DFT results

According to DFT-PBEsol, cubic Cs₂NaZnF₆ (space group Fm3̄m) (at 8 GPa) has a V/N of 14 Å^3/atom.
According to DFT-PBEsol, tetragonal Li₆S₂Se (space group I4/mmm) (+1.5% biaxial strain in the (001) plane, other dimensions held) (remark: without LO-TO splitting) has a highest-frequency Γ mode without LO–TO splitting of 468 1/cm.